BeSO4 (space group P3121) | r²SCAN | ρ: 2.74 g/cm^3 | formation energy ΔEcp relative to the most competing phases: 11 meV per atom | cohesive energy (E_coh): 4.99 eV per atom [observed: BeSO4 (I-4): density 2.43 g/cm³]